HSE06 gives a monoclinic C8H8BF2LiN2O4(010) slab in P21/m (outermost layer O (out of ON), subsurface O, C, LiBF2, C, O, ON, C, 2 H, C, C, 2 H, 2 H, C, C, 2 H, C, ON, O, C, LiBF2, C, O, ON and C, from the bulk band edges) a conduction band minimum below the vacuum level of 4.0 eV. HSE06 gives a monoclinic Na6(PO4)2·H2O(001) slab in C2/c (outermost layer O, subsurface Na, from the bulk band edges) a conduction band minimum below the vacuum level of 0.1 eV. HSE06 predicts that an alpha-NaFeO2-type BiKSe2(10-14) slab (outermost layer Se, subsurface KBi, from the bulk band edges) has a conduction band minimum below the vacuum level of 3.3 eV. r2SCAN predicts that a β-OsP4(111) slab (outermost layer P, subsurface P and Os, from the bulk band edges) has a conduction band minimum below the vacuum level of 3.9 eV. HSE06 predicts that a tetragonal NaRbO(001) slab in P4/nmm (outermost layer Rb, subsurface O, from the bulk band edges) (remark: The ionisation energy lies outside the usual range, so it may be wrong) has a conduction band minimum below the vacuum level of -1.6 eV. HSE06 gives a tetragonal HgCuAgSiS4(101) slab in I-4 (outermost layer half a plane of Hg, subsurface S, from the bulk band edges) a conduction band minimum below the vacuum level of 4.5 eV. r2SCAN gives the (10-14) facet of minrecordite (CaZnC2O6) (outermost layer O, subsurface O and C, from the bulk band edges) a conduction band minimum below the vacuum level of 2.0 eV. HSE06 gives the (110) surface of Ba3Sc(CO3)F7 in Cmcm (ending in Ba over 3 F, from the bulk band edges) a conduction band minimum below the vacuum level of -0.5 eV. r2SCAN predicts that the (112) surface of tetragonal scheelite BiVO4 in I41/a (ending in O over O, from the bulk band edges) has a conduction band minimum below the vacuum level of 4.7 eV. HSE06 gives the (110) surface of CuFe2InSe4 in I-42m (ending in CuInSe2 over Se, from the bulk band edges) a conduction band minimum below the vacuum level of 4.0 eV. r2SCAN gives a tetragonal PdDy2BaO5(100) slab in P4/mbm (outermost layer Dy, subsurface 2 O, from the bulk band edges) (remark: 4f levels left out) a conduction band minimum below the vacuum level of 0.6 eV. r2SCAN gives a half-Heusler SnPtZr(100) slab (outermost layer ZrSn, subsurface Pt, from the bulk band edges) a conduction band minimum below the vacuum level of 3.3 eV. HSE06 predicts that the (110) surface of K(NH3)2NH2 in C2221 (ending in H over H and NH3, from the bulk band edges) has a conduction band minimum below the vacuum level of 0.7 eV. r²SCAN+rVV10 gives the (10-11) surface of CsTbS2 in R-3m (ending in half a plane of Cs over S, from the bulk band edges) (remark: 4f levels left out) a conduction band minimum below the vacuum level of 1.8 eV. r²SCAN+rVV10 gives a tetragonal Mg4Te3Se(001) slab in P-4m2 (outermost layer half a plane of Mg, subsurface Se, from the bulk band edges) a conduction band minimum below the vacuum level of 4.6 eV. r2SCAN predicts that a monoclinic CaScO5As(100) slab in C2/c (outermost layer O, subsurface O and CaScOAs, from the bulk band edges) has a conduction band minimum below the vacuum level of 3.1 eV.